Computed values

YPt2Si2 (P4/nmm)
functional: r²SCAN
density: 10.37 g/cm³
energy above competing phases: -63 meV/atom
cohesive energy: 6.13 eV/atom
states at Fermi level: 0.44 per eV per atom

Fe1 S1 (Pnnm)
functional: r²SCAN
spin polarisation of a current along its best direction: 3 %
largest altermagnetic splitting: 0.12 eV
mean altermagnetic splitting: 0.023 eV
lead of the best altermagnetic order over the best other: 198.9 meV per magnetic atom

Co1 K1 O2 (I-42d), gap: HSE06, wavelength: 589, thickness: 500
functional: r2SCAN+U
computed Kane energy of the transition across the least direct gap: 0.20 eV

Ag1 In1 Th1 (P63mc)
functional: PBE
formation energy: -0.23 eV/atom

Rh1 Si3 Y3 (C2/m)
functional: r²SCAN
density: 5.32 g/cm³
energy above competing phases: -1 meV/atom
cohesive energy: 5.54 eV/atom
states at Fermi level: 0.52 per eV per atom

Rh3 Te6 Ti1 (P-31c), treated as non-magnetic
functional: r²SCAN
formation energy: -0.55 eV/atom

H5 I3 N1 P1 (P-1)
functional: r²SCAN
net magnetic moment: 0.00 μB/atom

Ba4 Cu2 Mo1 O10 Zn1 (Fmm2)
functional: r²SCAN
remark: the magnetic order is undecided
largest atomic moment: 0.23 μB
magnetisation: 0.03 T
size of the spin polarisation at Fermi level: 67 %
lead of parallel spins over the best other order: 0.0 meV per magnetic atom

Ag2 Ba1 Hg2 S4 (P4/nbm)
functional: HSE06
computed band gap: 2.33 eV

Cd1 In1 Na2 Rh1 (R3m)
functional: r2SCAN+rVV10
density: 6.19 g/cm³
energy above competing phases: 129 meV/atom
cohesive energy: 2.53 eV/atom
states at Fermi level: 0.41 per eV per atom

cubic perovskite TlMnCl3 (Pm-3m)
functional: r2SCAN+U+rVV10 fit to orders, Monte Carlo
Néel temperature by the fit to orders: 120 K
experiment: TlMnCl3 (phase not stated): Néel temperature 118 K (weakly ferromagnetic at 108 K)

K4 Mn1 N3 (C2/m)
functional: r²SCAN
density: 2.01 g/cm³
energy above competing phases: 13 meV/atom
cohesive energy: 2.88 eV/atom
states at Fermi level: 0.10 per eV per atom

Bi2 Cl3 In1 Te3 (P31m)
functional: r2SCAN+rVV10
exfoliation energy: 14.8 meV/Å²

alpha-AgVO3 (C2/c)
functional: PBEsol
computed least direct gap: 1.90 eV

Co2 Mg1 O3 (P-3m1)
functional: r2SCAN+U
formation energy: -1.83 eV/atom

MgMnSe2 (Pna21)
functional: r2SCAN+rVV10
largest altermagnetic splitting: 0.05 eV
mean altermagnetic splitting: 0.008 eV
lead of the best altermagnetic order over the best other: 15.4 meV per magnetic atom

Ba4 Bi3 Li2 (I4/mmm)
functional: r²SCAN
largest atomic moment: 0.07 μB
magnetisation: 0.01 T
size of the spin polarisation at Fermi level: 3 %

FeCrO4 (Pc)
functional: r2SCAN+U
largest atomic moment: 3.86 μB
magnetisation: 0.00 T
lead of parallel spins over the best other order: -27 meV per magnetic atom

cubic perovskite CsCaF3
functional: HSE06
computed least direct gap: 9.35 eV

Ba2Ga3Si (P6/mmm)
functional: r²SCAN
density: 5.10 g/cm³
cohesive energy: 3.46 eV/atom
states at Fermi level: 0.46 per eV per atom

Co3 Ga1 (Pm-3m)
functional: r²SCAN
remark: the magnetic order is undecided
largest atomic moment: 1.79 μB
magnetisation: 1.25 T
size of the spin polarisation at Fermi level: 67 %
lead of parallel spins over the best other order: 0.0 meV per magnetic atom

Mo1 O3 (Cm)
functional: r2SCAN+rVV10
formation energy: -2.03 eV/atom
experiment: Mo1 O3 (Pnma): formation enthalpy -1.96 eV/atom (298 K)

Ca1 Ge1 H2 Sr2 (Cmcm)
functional: r2SCANh
computed least direct gap: 1.09 eV
density: 3.37 g/cm³
energy above competing phases: 63 meV/atom

Ce3B2N4 (Immm)
functional: r²SCAN
density: 7.10 g/cm³
states at Fermi level: 0.63 per eV per atom
experiment: density 6.86 g/cm³ (orthorhombic, single crystal, calculated from X-ray cell)